hexagonal ReCN (P-6m2, no. 187)
functional: r2SCAN
K0: 383 GPa

tetragonal Fe8Be8AlSi7 (I4mm, no. 107)
functional: r2SCAN
K0: 210 GPa

hexagonal Zr5C4Sb (P63/mmc, no. 194)
functional: r2SCAN
K0: 181 GPa

tetragonal CrTiO4 (I41/a, no. 88)
functional: r²SCAN+U
K0: 244 GPa

orthorhombic HfNiGe (Pnma, no. 62)
functional: r2SCAN
K0: 172 GPa

rhombohedral CsSmSe2 (R-3m, no. 166)
functional: r²SCAN+rVV10
K0: 39 GPa

tetragonal Ba2ThZr4N8 (I4/mmm, no. 139)
functional: r2SCAN
K0: 161 GPa

CdIn2GeAs4 (I-42m)
functional: r2SCAN
K0: 59 GPa

rhombohedral Hf3NbC4 (R-3m, no. 166)
functional: r2SCAN
K0: 262 GPa

tetragonal BaFe2O3 (I41/amd, no. 141)
functional: r2SCAN
K0: 97 GPa

HfTiCrMn3 (P63mc)
functional: r2SCAN
K0: 72 GPa

RuIr11 (P-1)
functional: r2SCAN
K0: 376 GPa

monoclinic Ca3IrO6 (P21/c, no. 14)
functional: r2SCAN
K0: 130 GPa

NiMnO3 (Pnna)
functional: r²SCAN+U
K0: 150 GPa

cubic CuO2 (Pa-3, no. 205)
functional: r²SCAN+U
K0: 195 GPa

monoclinic BaBi3 (C2/m, no. 12)
functional: r²SCAN+rVV10
K0: 31 GPa